PBE gives Pb2HfZrO6 (R3m) (+1% uniaxial strain along [11-20], other dimensions held) (remark: doubtful) a CBM effective mass of 0.34 mₑ.
PBEsol gives ordered BaZr₀.₅Ti₀.₅O₃ (#123) (uniaxial strain ε = +1% along [001]) (remark: doubtful) a CBM effective mass of 0.67 mₑ.
LDA predicts that NaBiTi2O6 (P4mm) (+1.5% biaxial strain in the (001) plane) (remark: doubtful) has a CBM effective mass of 0.79 mₑ.
r²SCAN predicts that LaScAl₂O₆ (#125) has a CBM effective mass of 0.83 mₑ.
PBE+D4 predicts that bütschliite K₂CaC₂O₆ (+3% biaxial strain parallel to (0001), zero out-of-plane strain) has a CBM effective mass of 0.74 mₑ.
PBE gives alpha-BaSnP₂O₈ (uniaxial strain ε = +0.8% along [001]) a CBM effective mass of 0.70 mₑ.
PBE gives Ca₄CBr₄ (#139) (remark: doubtful: the gap is so narrow that the bands may be inverted) a CBM effective mass of 0.15 mₑ.
PBEsol+D3 gives AuAlS₂ (#194) a CBM effective mass of 0.33 mₑ.